First-principles data

* S at the Ir Σ3 (111)[11̄0] symmetric tilt GB (fcc), Ir substitutional site, 0.4 Å off the boundary plane, 1 solute/0.77 nm²: DFT-r2SCAN (remark: this method missed its lab check) E_seg relative to a substitutional site in bulk Ir (negative if bound) -0.21 eV